r²SCAN gives the (001) face of orthorhombic Zn₂AlO₂(BO₃) in Pbam an ionization potential (IP) of 5.96 eV.